Q: What does vdW-DF give for IrCo5 (Amm2)?
A: The magnetic moment is 1.4 μB per atom.

Task: estimate the DFT (PBEsol) result for Ba2SrTi3O9 (Cmmm) (+2.4% uniaxial strain along [100]).
Answer: calculated E_g 1.7 eV

Q: What does PBE+D3(BJ) give for Al2SeS (P-6m2)?
A: The theoretical density is 2.990 g/cm3, the ⟨d_NN⟩ is 2.382 Å, the a-axis lattice constant is 3.637 Å, the lattice parameter c is 15.99 Å and the Al-site bond length averaged over the 4 nearest neighbours is 2.428 Å.

Q: What does revTPSS give for SrCaSn2O6 (Fm-3m) (at 2.5 GPa)?
A: The direction-averaged hole mass m_h (harmonic mean) is 0.973 m_0.

Q: What does PBEsol+D3 give for AlBN₂ (Pmm2, No. 25) (P = 1 GPa)?
A: The calculated E_g is 2.4 eV.

Task: estimate the DFT (PBEsol) result for Au₃CdSn (P3m1, No. 156) (under +2.4% shear between [11-20] and [0001]).
Answer: ⟨d_NN⟩ 2.767 Å

Q: What does PET-OMat-S (machine-learned potential) give for CrMoN₂ (P-3m1, No. 164) (remark: without LO-TO splitting)?
A: The ω_max(Γ) is 602 cm⁻¹.

Task: estimate the PET-OMAD-S (machine-learned potential) result for Ag₂CuSn (Pmm2, No. 25) ((010)-plane biaxial strain: +2%).
Answer: volume 17 Å³ per atom